1. Rh(C2H4)2(acac) + CH4 → RhH(C2H4)2(acac)(CH3) (gas phase, oxidative addition), acac: acetylacetonate: ωB97X-D3(BJ) Rh Hirshfeld charge (first reactant) 0.36 e, bond distance d(C–H) (reactant 2, reacting bond) 1.10 angstrom, MBO(C–H) for the reacting bond in the second reactant 1.00, q(C) (Hirshfeld, second reactant) -0.17 e
2. amorphous In-Ga-Zn-O (In:Ga:Zn = 1:4:1), In atom (bonded to 5 O; to 4 O without the defect; 2.67 Å from the defect) at interstitial H (charge -1; as a hydroxyl; nearest metals Ga at 2.5 Å, In at 2.7 Å, In at 2.8 Å, In at 3.2 Å and Ga at 3.2 Å): LAK on r²SCAN geometries (remark: such values missed their lab check, which had only other elements; a learned potential made the glass; metals trap two of the electrons, and in HSE06 such forms are almost never as stable as charge +1; the sign means little, as η is near 1) ¹¹⁵In quadrupole coupling C_Q (eQV_zz/h) -145 MHz
3. gaseous SiCl(NHMe), name: chloro(methylamido)silicon: G0W0@ωB97X-D3(BJ)//ωB97X-D3(BJ) negative of the energy of occupied level 7 relative to vacuum, counted from the highest, degenerate levels grouped 15.6 eV, negative of the energy of occupied level 8 relative to vacuum, counted from the highest, degenerate levels grouped 16.2 eV, negative of the energy of occupied level 9 relative to vacuum, counted from the highest, degenerate levels grouped 17.9 eV
4. the reaction HCHO* → CH2* + O* on Ir(111) precovered with 2.9 PF3 per nm², 1.03 nm² cell: optB88-vdW//rev-vdW-DF2 (remark: not checked against measurements; an adsorbed state may be short-lived) reaction energy with each species adsorbed separately -0.09 eV
5. the aqueous cleavage of the Si-O bond of Si(OH)2F-OSiH3 (a cluster model of SiO2) by water, 4 further explicit waters, in pure water, associative path: PBE0-D3(BJ)/SMD//B3LYP-D4 (remark: this method missed its lab check; the change with temperature is unreliable) log10(k_Eyring/s⁻¹) per bond at 80 °C in pure water 2.9, log10(k_Eyring/s⁻¹) per bond at 160 °C in pure water 2.9
6. the aqueous cleavage of the Si-O bond of Si(GeH3)3-OH (a cluster model of SiGe) by water, 3 further explicit waters, in pure water, associative path: ωB97M-V/C-PCM//B3LYP-D4 (remark: this method missed its lab check) relative Gibbs energy of the pre-reactive complex (25 °C, separated reactants as zero) 19.8 kJ mol⁻¹, ΔG of the adduct intermediate with respect to the separate reactants at 25 °C 87.7 kJ mol⁻¹, ΔG of the product complex vs. separated reactants (25 °C) 17.9 kJ mol⁻¹
7. PtAl2 in Fm-3m, Fe on Pt's site, rich limits set by the pure elements or spontaneous vacancies, ignoring other compounds: PBEsol on r²SCAN geometries (remark: not checked against measurements) heat of solution of bulk iron at the Pt-rich limit 2.59 eV, heat of solution of bulk iron at the Al-rich limit -0.01 eV
8. non-crystalline Ga-Zn oxide of metal composition Ga:Zn = 5:1, Zn atom (bonded to 4 O; 3.07 Å from the defect) at interstitial H (charge +1; as a hydroxyl; nearest metals Ga at 2.4 Å, Ga at 2.4 Å, Ga at 2.5 Å, Ga at 2.9 Å and Zn at 3.1 Å): r2SCAN meta-GGA (remark: not checked against measurements; a learned potential made the glass; without the cell's charged background, about 0.2 eV higher per unit of positive charge; with the core hole its sign may differ) initial-state Zn 1s binding energy relative to the average for zinc in the defect-free film -0.42 eV, Zn 1s BE shift (initial state only, same atom, defective minus pristine) 0.07 eV